Computed values

Task: estimate the DFT-HSE06 result for ordered Mg0.6Zn0.3Hg0.1S0.2Te0.8 (space group Cm).
Answer: distance from magnesium to the closest atom in its first coordination shell 2.434 Å and maximum distance from Mg to its first-shell neighbors 2.788 Å

Q: What does DFT-r2SCAN give for ordered Sr0.5Ca0.5Pt2Sb2 (space group P4mm) (biaxial ε∥ = +3%, (001) plane)?
A: The strain along the (001) plane normal is -3.784 %.